crystal & symmetry & system & method & result \\
\hline
Sr2Cu3InO7 & Pmmm & +2% uniaxial strain along [001] & GGA-PBE & longest In bond length in the first coordination shell 2.358 Å; average transverse strain -0.392 % \\
In4Al4As7Sb & Pm & -0.5% biaxial strain in the (001) plane & GGA-PBE & longest In bond length in the first coordination shell 2.809 Å; lattice strain Δd/d$_{0}$ of the (001) planes 0.489 % \\
AlGa$_{4}$InN$_{6}$ & Cm & uniaxially strained by -1% along [100] & DFT-LDA & longest In bond length in the first coordination shell 2.101 Å; average transverse strain 0.278 % \\
ordered Sc$_{0.5}$In$_{0.25}$Al$_{0.25}$N & Cmmm & uniaxially strained by +1% along [100] & GGA-PBE & longest In bond length in the first coordination shell 2.368 Å; average transverse strain -0.208 % \\
Sc2In2AlN5 & C2/m & +1.5% uniaxial strain along [010] & r²SCAN & longest In bond length in the first coordination shell 2.409 Å; average transverse strain -0.309 % \\
ordered In$_{0.25}$Ga$_{0.375}$Al$_{0.375}$N & Pm & (100) in-plane biaxial strain of -1% & GGA-PBEsol & longest In bond length in the first coordination shell 2.144 Å; lattice strain Δd/d$_{0}$ of the (100) planes 0.848 % \\
In2AsSb & C222 & -1.5% uniaxial strain along [100] & GGA-PBE & longest In bond length in the first coordination shell 3.137 Å; average transverse strain 0.420 % \\
AsIn$_{6}$P$_{5}$ & C222 & (001) in-plane biaxial strain of +2.4% & r²SCAN & longest In bond length in the first coordination shell 2.641 Å; lattice strain Δd/d$_{0}$ of the (001) planes -2.647 % \\
ordered Sc$_{0.25}$Al$_{0.25}$In$_{0.5}$N & P2/m & (001) in-plane biaxial strain of +1% & GGA-PBE & longest In bond length in the first coordination shell 2.398 Å; lattice strain Δd/d$_{0}$ of the (001) planes -0.523 % \\
ordered InTe$_{0.25}$Se$_{0.5}$S$_{0.25}$ & Fmm2 & (001) in-plane biaxial strain of -1% & r²SCAN & longest In bond length in the first coordination shell 3.557 Å; lattice strain Δd/d$_{0}$ of the (001) planes 0.830 % \\
ordered InGa$_{0.5}$Al$_{0.5}$O$_{3}$ & Cm & (001) in-plane biaxial strain of +3% & GGA-PBEsol & longest In bond length in the first coordination shell 2.252 Å; lattice strain Δd/d$_{0}$ of the (001) planes -2.441 % \\
Y3InGa3AlN8 & Pm & +3% uniaxial strain along [001] & GGA-PBE & longest In bond length in the first coordination shell 2.210 Å; average transverse strain -1.092 % \\
ordered In$_{0.5}$Al$_{0.25}$Ga$_{0.25}$P$_{0.75}$As$_{0.25}$ & Pmm2 & at 3 GPa & GGA-PBE & longest In bond length in the first coordination shell 2.598 Å; volumetric strain -4.099 % \\
BIn$_{4}$P$_{5}$ & Cm & (001) in-plane biaxial strain of +2% & r²SCAN & longest In bond length in the first coordination shell 2.625 Å; lattice strain Δd/d$_{0}$ of the (001) planes -1.505 % \\
ordered In$_{0.5}$Ga$_{0.5}$Se$_{0.25}$Te$_{0.75}$ & Fmm2 & (100) in-plane biaxial strain of -1.5% & r²SCAN & longest In bond length in the first coordination shell 2.833 Å; lattice strain Δd/d$_{0}$ of the (100) planes 0.531 % \\
InGaP2 & Pmn21 & -2% uniaxial strain along [100] & GGA-PBEsol & longest In bond length in the first coordination shell 2.543 Å; average transverse strain 0.493 % \\
Au$_{2}$In$_{3}$Pd$_{2}$Sn & Amm2 & uniaxially strained by +2.4% along [001] & DFT-LDA & longest In bond length in the first coordination shell 3.115 Å; average transverse strain -0.954 % \\
GaIn$_{2}$P$_{3}$ & Imm2 & uniaxially strained by +0.8% along [010] & GGA-PBEsol & longest In bond length in the first coordination shell 2.550 Å; average transverse strain -0.212 % \\
Y3Sc2InN6 & Cm & -1.5% biaxial strain in the (010) plane & GGA-PBEsol & longest In bond length in the first coordination shell 2.422 Å; lattice strain Δd/d$_{0}$ of the (010) planes 0.880 % \\
ordered In$_{0.25}$Ga$_{0.5}$Al$_{0.25}$Sb & Pmm2 & uniaxially strained by -0.5% along [100] & r²SCAN & longest In bond length in the first coordination shell 2.801 Å; average transverse strain 0.116 % \\
Mg2HgIn2Pb & Pm & -3% biaxial strain in the (010) plane & GGA-PBEsol & longest In bond length in the first coordination shell 3.581 Å; lattice strain Δd/d$_{0}$ of the (010) planes 3.934 % \\
CrInO$_{3}$ & Pna2$_{1}$ & (100) in-plane biaxial strain of +2.4% & GGA-PBE & longest In bond length in the first coordination shell 2.460 Å; lattice strain Δd/d$_{0}$ of the (100) planes -1.817 % \\
ordered In$_{0.5}$Ga$_{0.5}$As$_{0.5}$Sb$_{0.5}$ & Pmm2 & (010) in-plane biaxial strain of -1.5% & r²SCAN & longest In bond length in the first coordination shell 2.764 Å; lattice strain Δd/d$_{0}$ of the (010) planes 0.955 % \\
ordered InCl$_{0.5}$I$_{0.5}$ & Amm2 & (001) in-plane biaxial strain of +1.2% & rVV10 & longest In bond length in the first coordination shell 3.782 Å; lattice strain Δd/d$_{0}$ of the (001) planes -0.766 % \\